Relaxed structures from a DFT study of Si on P's site at the Ga core of the perfect 60° dislocation in GaP (F-43m)

They can include metastable forms and reference structures, such as a clean host or a free molecule. Learned potentials proposed many of the starting structures, and made any amorphous part.

The defect in the dipole's cell (Ga288P287Si), relaxed in r2SCAN:
576
Lattice="18.2202 -18.9769 -0.8794 21.7806 18.9769 0.4988 0 0 15.4207" pbc="T T T"
P 23.853 -0.416 -0.225
P 22.115 -3.566 -0.001
Ga 17.617 -2.765 -0.018
Ga 24.335 -2.763 0.004
P 20.064 -6.722 0.143
Ga 22.284 -5.935 0.124
P 15.464 -3.604 0.065
P 19.853 -16.212 0.194
Ga 15.502 -15.419 0.249
Ga 22.139 -15.413 0.192
P 22.298 -13.041 0.219
Ga 17.866 -12.25 0.247
Ga 24.57 -12.279 0.236
P 17.905 -9.888 0.246
P 24.619 -9.883 0.213
Ga 20.122 -9.09 0.203
P 26.876 -6.654 0.188
Ga 15.635 -5.952 0.201
P 29.141 -3.296 0.155
P 15.652 -13.058 0.305
Ga 26.875 -9.076 0.253
Ga 29.133 -5.76 0.258
P 10.663 -0.659 0.257
Ga 13.526 -9.121 0.359
P 13.469 -6.792 0.359
Ga 11.186 -2.926 0.38
P 11.329 -9.896 0.484
Ga 31.605 -2.665 0.477
Ga 9.107 -6.13 0.589
P 38.896 -0.421 0.639
P 6.885 -6.783 0.696
P 9.097 -3.842 0.712
P 32.254 -0.31 0.699
Ga 34.556 0.42 0.677
Ga 4.983 -2.748 0.846
P 35.063 2.76 0.808
Ga 33.12 6.767 0.926
P 5.519 -0.429 1.038
Ga 7.862 0.303 1.047
Ga 1.168 0.418 1.012
Ga 30.907 3.811 0.969
P 30.895 6.108 1.027
P 8.487 2.631 1.109
P 28.752 2.996 1.124
Ga 28.668 9.88 1.126
Ga 10.91 3.323 1.233
P 10.88 5.774 1.213
Ga 26.5 6.804 1.201
P 13.133 9.082 1.234
P 26.463 9.129 1.219
P 24.338 5.948 1.311
Ga 13.126 6.663 1.283
P 19.874 9.079 1.333
Ga 15.394 9.874 1.296
Ga 22.089 9.886 1.309
P 15.451 12.25 1.312
P 22.147 12.247 1.338
Ga 24.361 13.066 1.299
P 15.624 2.729 1.413
Ga 17.84 3.543 1.441
Ga 24.468 3.597 1.369
P 17.696 5.912 1.361
Ga 19.913 6.713 1.358
Ga 17.714 13.043 1.353
P 17.938 15.411 1.419
P 24.538 15.422 1.379
Ga 20.207 16.207 1.414
P 13.863 -0.507 1.498
P 22.317 2.749 1.455
Ga 16.015 0.374 1.594
P 20.528 -0.422 1.678
P 27.166 -0.345 1.703
Ga 22.7 0.402 1.663
P 18.753 -3.571 1.931
Ga 20.943 -2.771 1.897
P 25.565 -3.515 1.973
Ga 14.346 -2.804 1.973
Ga 27.829 -2.671 2.034
Ga 29.085 0.858 1.976
Ga 18.786 -15.407 2.129
Ga 21.193 -12.246 2.147
P 21.242 -9.875 2.134
Ga 23.483 -9.091 2.131
P 16.744 -6.74 2.129
P 23.444 -6.71 2.067
Ga 18.935 -5.933 2.063
Ga 25.684 -5.9 2.092
P 16.544 -16.229 2.164
P 18.953 -13.042 2.167
Ga 14.598 -12.242 2.246
P 27.991 -9.927 2.198
Ga 16.809 -9.094 2.178
P 30.262 -6.639 2.209
P 14.614 -9.9 2.273
Ga 12.373 -6.031 2.302
P 12.254 -3.712 2.287
Ga 10.228 -9.159 2.434
Ga 32.554 -5.876 2.354
Si 32.704 -3.5 2.403
P 10.202 -6.854 2.491
Ga 35.024 -2.747 2.461
Ga 5.844 -5.967 2.646
P 35.592 -0.413 2.587
Ga 37.855 0.405 2.575
P 5.934 -3.63 2.75
Ga 8.144 -2.967 2.677
Ga 31.383 0.68 2.678
Ga 34.101 3.641 2.754
P 34.176 5.972 2.834
P 2.206 -0.399 2.934
P 31.9 2.962 2.866
P 8.759 -0.702 3
Ga 4.494 0.412 2.963
P 5.008 2.75 2.998
Ga 7.359 3.474 3.031
Ga 29.804 6.837 2.976
P 29.773 9.145 3.032
Ga 27.656 3.756 3.071
P 7.462 5.869 3.05
P 27.61 6.069 3.112
Ga 9.746 6.624 3.12
Ga 11.998 9.924 3.139
P 12.172 2.615 3.199
P 14.304 5.888 3.233
Ga 23.23 6.737 3.242
P 16.519 9.077 3.241
P 23.186 9.091 3.229
Ga 25.378 9.911 3.162
P 25.414 12.252 3.211
Ga 12.624 0.251 3.317
P 25.575 2.801 3.302
Ga 14.41 3.501 3.3
P 21.039 5.921 3.291
Ga 16.544 6.699 3.276
Ga 18.756 9.872 3.26
P 18.823 12.242 3.278
Ga 21.061 13.045 3.274
P 21.265 15.408 3.34
Ga 23.507 16.238 3.321
P 19.003 2.747 3.393
Ga 21.192 3.559 3.368
P 17.193 -0.424 3.567
P 23.853 -0.416 3.63
Ga 19.371 0.394 3.568
Ga 25.989 0.474 3.585
Ga 17.617 -2.765 3.837
P 15.464 -3.604 3.92
P 22.114 -3.566 3.854
Ga 24.333 -2.762 3.858
P 19.853 -16.212 4.049
Ga 22.139 -15.413 4.048
P 20.064 -6.722 3.999
P 26.877 -6.654 4.043
Ga 22.284 -5.935 3.979
P 29.142 -3.295 4.04
Ga 15.502 -15.419 4.103
P 22.298 -13.041 4.075
Ga 17.866 -12.25 4.102
Ga 24.57 -12.279 4.091
P 17.905 -9.888 4.102
P 24.619 -9.883 4.069
Ga 20.122 -9.09 4.059
Ga 26.875 -9.075 4.106
Ga 15.635 -5.952 4.056
Ga 29.134 -5.754 4.097
P 10.663 -0.659 4.111
P 15.652 -13.058 4.161
Ga 13.526 -9.121 4.214
P 13.469 -6.792 4.214
Ga 11.186 -2.926 4.235
P 11.329 -9.896 4.34
Ga 31.64 -2.633 4.321
Ga 9.107 -6.13 4.444
P 38.896 -0.421 4.492
Ga 34.559 0.421 4.519
P 6.885 -6.783 4.551
P 9.097 -3.842 4.566
P 32.25 -0.297 4.589
Ga 4.983 -2.747 4.701
P 35.063 2.76 4.665
Ga 30.907 3.809 4.822
Ga 33.12 6.767 4.781
P 5.519 -0.428 4.893
Ga 7.862 0.303 4.903
Ga 1.169 0.419 4.868
P 30.895 6.107 4.881
P 8.487 2.632 4.964
P 28.751 2.997 4.979
Ga 28.668 9.88 4.981
Ga 10.91 3.323 5.089
P 10.88 5.775 5.068
Ga 13.126 6.663 5.139
Ga 26.5 6.804 5.055
P 13.134 9.083 5.087
P 26.463 9.13 5.074
Ga 24.468 3.597 5.224
P 17.696 5.913 5.217
P 24.338 5.948 5.165
Ga 19.913 6.713 5.214
P 19.874 9.079 5.187
Ga 15.395 9.872 5.169
Ga 22.089 9.886 5.164
P 15.454 12.247 5.166
P 22.147 12.247 5.192
Ga 17.714 13.044 5.207
Ga 24.361 13.066 5.154
P 24.538 15.422 5.234
P 15.624 2.729 5.268
P 22.317 2.75 5.31
Ga 17.84 3.544 5.296
P 17.932 15.414 5.26
Ga 20.203 16.208 5.282
P 13.863 -0.507 5.353
Ga 16.015 0.374 5.449
P 20.527 -0.422 5.534
Ga 22.699 0.402 5.518
P 27.162 -0.343 5.559
P 18.753 -3.571 5.787
P 25.554 -3.516 5.835
Ga 14.346 -2.804 5.828
Ga 20.943 -2.771 5.753
Ga 29.078 0.861 5.834
P 23.444 -6.71 5.923
Ga 18.935 -5.932 5.918
Ga 25.683 -5.901 5.946
Ga 27.809 -2.671 5.879
P 16.541 -16.233 6.018
Ga 18.784 -15.409 5.983
P 18.952 -13.043 6.023
Ga 21.192 -12.247 6.002
P 21.241 -9.875 5.989
Ga 16.809 -9.094 6.034
Ga 23.482 -9.092 5.986
P 16.744 -6.74 5.985
Ga 14.599 -12.24 6.101
P 14.614 -9.9 6.129
P 27.999 -9.915 6.053
P 30.269 -6.612 6.061
P 12.254 -3.712 6.142
Ga 12.373 -6.031 6.157
Ga 32.565 -5.877 6.197
Ga 10.228 -9.159 6.289
P 10.202 -6.853 6.346
P 32.715 -3.488 6.276
Ga 35.065 -2.76 6.313
P 35.577 -0.417 6.439
Ga 37.859 0.398 6.427
Ga 5.844 -5.967 6.501
Ga 8.144 -2.967 6.532
Ga 31.374 0.709 6.542
P 5.934 -3.63 6.605
Ga 34.102 3.645 6.61
P 31.897 2.98 6.729
P 34.176 5.974 6.69
P 2.209 -0.398 6.79
Ga 4.497 0.413 6.819
Ga 29.804 6.837 6.83
P 8.759 -0.701 6.855
P 5.01 2.751 6.853
Ga 7.362 3.477 6.886
Ga 27.655 3.758 6.925
P 7.466 5.873 6.906
P 29.773 9.145 6.887
P 27.609 6.07 6.967
Ga 9.751 6.631 6.975
Ga 12.012 9.932 6.992
Ga 25.379 9.911 7.016
P 12.173 2.615 7.054
P 14.305 5.887 7.089
P 21.04 5.921 7.145
Ga 16.546 6.692 7.135
Ga 23.231 6.737 7.096
P 16.525 9.068 7.102
P 23.186 9.091 7.084
Ga 18.76 9.87 7.116
P 18.826 12.241 7.131
P 25.415 12.252 7.066
Ga 21.065 13.043 7.13
Ga 12.624 0.25 7.172
P 19.003 2.747 7.248
P 25.574 2.802 7.158
Ga 14.41 3.5 7.156
Ga 21.191 3.559 7.223
P 21.272 15.406 7.198
Ga 23.513 16.238 7.178
P 17.193 -0.424 7.423
Ga 19.371 0.394 7.423
Ga 25.986 0.474 7.44
P 23.851 -0.416 7.486
P 22.111 -3.566 7.712
Ga 17.616 -2.765 7.692
Ga 24.329 -2.761 7.718
Ga 22.284 -5.935 7.835
P 15.464 -3.603 7.775
P 19.853 -16.211 7.904
Ga 22.14 -15.412 7.903
P 22.299 -13.039 7.93
Ga 24.572 -12.277 7.946
P 24.622 -9.881 7.924
Ga 20.121 -9.09 7.914
P 20.064 -6.722 7.854
P 26.88 -6.65 7.898
Ga 15.635 -5.952 7.911
P 29.163 -3.295 7.881
Ga 15.503 -15.421 7.958
P 15.651 -13.059 8.016
Ga 17.866 -12.251 7.957
P 17.905 -9.888 7.957
Ga 26.879 -9.072 7.962
Ga 29.138 -5.756 7.959
P 10.663 -0.659 7.966
Ga 13.526 -9.12 8.07
P 13.469 -6.791 8.069
Ga 11.186 -2.926 8.09
P 11.329 -9.894 8.195
Ga 31.634 -2.639 8.186
Ga 9.107 -6.13 8.299
P 38.895 -0.42 8.348
P 6.885 -6.783 8.405
P 9.098 -3.842 8.421
P 32.252 -0.309 8.423
Ga 34.564 0.42 8.377
P 35.062 2.758 8.519
Ga 4.985 -2.747 8.557
Ga 33.12 6.77 8.637
P 5.52 -0.428 8.749
Ga 1.171 0.42 8.723
Ga 30.904 3.82 8.683
P 30.893 6.115 8.739
Ga 7.863 0.304 8.758
P 8.488 2.633 8.819
P 28.748 3.007 8.836
Ga 28.668 9.881 8.835
Ga 10.911 3.325 8.944
P 10.882 5.777 8.923
Ga 26.499 6.805 8.91
P 13.135 9.087 8.942
P 26.463 9.13 8.929
P 24.338 5.948 9.02
Ga 13.128 6.664 8.993
P 19.877 9.078 9.043
Ga 15.392 9.879 9.015
Ga 22.092 9.884 9.019
P 22.149 12.246 9.048
P 15.453 12.27 9.018
Ga 24.364 13.065 9.01
P 15.624 2.729 9.123
Ga 24.467 3.597 9.079
P 17.698 5.91 9.074
Ga 19.914 6.712 9.069
Ga 17.724 13.036 9.062
P 17.923 15.406 9.123
P 24.541 15.422 9.091
Ga 20.206 16.211 9.131
P 13.863 -0.507 9.208
P 22.316 2.75 9.165
Ga 17.841 3.541 9.153
Ga 16.015 0.373 9.304
P 20.527 -0.422 9.389
P 27.164 -0.342 9.413
Ga 22.699 0.403 9.374
P 18.75 -3.572 9.642
Ga 20.94 -2.771 9.609
P 25.57 -3.513 9.685
Ga 14.345 -2.804 9.684
Ga 27.833 -2.663 9.74
Ga 29.077 0.868 9.677
Ga 18.785 -15.408 9.839
P 21.243 -9.874 9.844
Ga 23.484 -9.09 9.841
P 16.743 -6.741 9.84
P 23.447 -6.708 9.777
Ga 18.934 -5.933 9.773
Ga 25.686 -5.898 9.802
P 16.54 -16.233 9.874
P 18.952 -13.043 9.878
Ga 21.193 -12.246 9.857
P 27.999 -9.915 9.909
Ga 16.809 -9.094 9.889
P 30.268 -6.614 9.921
Ga 14.598 -12.242 9.956
P 14.614 -9.901 9.984
Ga 12.373 -6.031 10.012
P 12.254 -3.712 9.998
Ga 10.227 -9.157 10.144
Ga 32.562 -5.885 10.063
P 32.719 -3.497 10.116
P 10.202 -6.852 10.201
Ga 35.068 -2.756 10.177
P 35.575 -0.417 10.297
Ga 37.86 0.399 10.285
Ga 5.845 -5.968 10.357
Ga 8.147 -2.967 10.387
Ga 31.368 0.692 10.39
P 5.937 -3.63 10.46
Ga 34.101 3.642 10.465
P 34.175 5.972 10.544
P 2.208 -0.399 10.645
P 31.898 2.968 10.577
P 8.761 -0.701 10.71
Ga 4.497 0.413 10.674
P 5.011 2.752 10.708
Ga 7.362 3.477 10.741
Ga 29.801 6.843 10.687
P 29.772 9.15 10.743
Ga 27.652 3.762 10.784
P 7.466 5.874 10.761
P 27.608 6.073 10.823
Ga 9.752 6.63 10.83
P 12.173 2.616 10.909
P 14.305 5.889 10.944
P 23.188 9.09 10.939
Ga 12.012 9.929 10.851
Ga 25.38 9.91 10.872
P 25.416 12.251 10.921
Ga 12.624 0.251 11.027
P 25.573 2.801 11.013
Ga 14.411 3.5 11.011
P 21.041 5.92 11.001
Ga 16.545 6.698 10.986
Ga 23.232 6.736 10.952
P 16.522 9.079 10.951
Ga 18.761 9.869 10.97
P 18.827 12.239 10.988
Ga 21.066 13.042 10.985
Ga 23.511 16.238 11.031
P 19.005 2.745 11.103
Ga 21.192 3.559 11.079
P 21.266 15.406 11.051
P 17.193 -0.425 11.278
P 23.852 -0.416 11.34
Ga 19.371 0.393 11.279
Ga 25.988 0.475 11.298
Ga 17.616 -2.765 11.548
P 15.464 -3.604 11.631
P 22.114 -3.565 11.563
Ga 24.332 -2.762 11.568
P 20.064 -6.722 11.709
Ga 22.284 -5.935 11.689
P 29.162 -3.295 11.74
P 19.853 -16.211 11.759
Ga 15.503 -15.421 11.814
Ga 22.14 -15.412 11.758
P 22.299 -13.039 11.785
Ga 17.866 -12.251 11.812
Ga 24.572 -12.277 11.802
P 17.905 -9.888 11.812
P 24.622 -9.881 11.779
Ga 20.122 -9.09 11.769
Ga 26.878 -9.073 11.819
P 26.88 -6.65 11.754
Ga 15.635 -5.952 11.766
Ga 29.138 -5.758 11.821
P 10.664 -0.658 11.823
P 15.651 -13.059 11.871
Ga 13.526 -9.12 11.925
P 13.469 -6.792 11.924
Ga 11.187 -2.925 11.946
P 11.329 -9.895 12.05
Ga 31.633 -2.64 12.033
Ga 9.107 -6.13 12.155
P 38.894 -0.421 12.205
Ga 34.561 0.42 12.238
P 6.885 -6.782 12.262
P 9.098 -3.842 12.277
P 32.248 -0.309 12.278
Ga 4.987 -2.748 12.41
P 35.062 2.758 12.374
Ga 30.903 3.818 12.53
Ga 33.12 6.769 12.491
P 5.52 -0.428 12.603
Ga 7.863 0.304 12.613
Ga 1.171 0.42 12.578
P 30.893 6.113 12.59
P 8.488 2.633 12.675
P 28.749 3.001 12.689
Ga 28.668 9.881 12.693
Ga 10.911 3.324 12.799
P 10.882 5.777 12.778
Ga 13.128 6.663 12.849
Ga 26.499 6.805 12.768
P 13.135 9.085 12.799
P 26.463 9.13 12.786
Ga 24.468 3.596 12.936
P 17.698 5.91 12.925
P 24.339 5.947 12.877
Ga 19.914 6.712 12.924
P 19.877 9.078 12.898
Ga 15.392 9.878 12.871
Ga 22.092 9.884 12.874
P 22.15 12.245 12.903
P 15.452 12.269 12.878
Ga 17.724 13.035 12.92
Ga 24.364 13.065 12.864
P 24.543 15.421 12.942
P 15.624 2.729 12.978
P 22.317 2.749 13.021
Ga 17.841 3.541 13.006
P 17.921 15.405 12.983
Ga 20.205 16.21 12.988
P 13.863 -0.507 13.063
P 20.528 -0.423 13.244
Ga 16.015 0.373 13.159
Ga 22.7 0.402 13.23
P 27.164 -0.343 13.268
P 18.753 -3.571 13.497
P 25.56 -3.516 13.534
Ga 14.345 -2.805 13.539
Ga 20.944 -2.771 13.463
Ga 29.079 0.864 13.54
P 23.444 -6.71 13.632
Ga 18.935 -5.932 13.628
Ga 27.817 -2.669 13.6
P 16.54 -16.234 13.729
Ga 18.784 -15.409 13.694
P 18.952 -13.043 13.733
Ga 21.192 -12.247 13.712
P 21.241 -9.875 13.699
Ga 16.809 -9.094 13.744
Ga 23.483 -9.092 13.696
P 16.744 -6.74 13.695
Ga 25.683 -5.9 13.658
Ga 14.599 -12.24 13.811
P 14.614 -9.9 13.839
P 27.998 -9.916 13.765
P 30.269 -6.615 13.778
Ga 12.373 -6.032 13.868
Ga 32.564 -5.879 13.927
P 12.254 -3.712 13.853
Ga 10.228 -9.159 13.999
P 32.709 -3.49 13.958
Ga 35.062 -2.761 14.043
P 10.202 -6.853 14.057
Ga 37.857 0.397 14.142
Ga 5.844 -5.967 14.212
Ga 8.144 -2.967 14.243
P 35.574 -0.418 14.155
P 5.934 -3.63 14.316
Ga 31.372 0.704 14.251
Ga 34.102 3.645 14.32
P 31.898 2.979 14.426
P 34.176 5.974 14.399
P 2.209 -0.399 14.5
Ga 4.496 0.413 14.528
Ga 29.804 6.837 14.543
P 8.759 -0.702 14.566
P 5.01 2.751 14.563
Ga 7.362 3.477 14.596
Ga 27.656 3.757 14.64
P 7.465 5.873 14.616
P 29.773 9.145 14.598
P 27.61 6.07 14.678
Ga 9.751 6.63 14.686
Ga 12.011 9.929 14.709
Ga 25.379 9.911 14.728
P 12.172 2.615 14.764
P 14.305 5.887 14.799
Ga 16.546 6.693 14.838
Ga 23.231 6.736 14.808
P 16.524 9.069 14.802
P 23.186 9.091 14.795
Ga 18.76 9.87 14.825
P 18.825 12.24 14.846
P 25.415 12.252 14.777
Ga 21.065 13.042 14.839
Ga 12.624 0.25 14.882
P 25.575 2.8 14.869
Ga 14.41 3.499 14.866
Ga 21.192 3.559 14.934
P 21.04 5.92 14.857
P 21.275 15.405 14.901
Ga 23.515 16.238 14.883
P 19.003 2.747 14.958
P 17.193 -0.424 15.133
Ga 19.371 0.394 15.134
Ga 25.989 0.473 15.154
